Computed values

Formula  System  Method  Maximum harmonic frequency ω_max [cm⁻¹]
uncharged aqueous species [Hf(C4H4O4)(OH)2(H2O)2]  octahedral, singlet, ligand bound by 2 carboxyl O; ligand, in any protonation state: succinate  B3LYP-D4/C-PCM with no outer waters  3870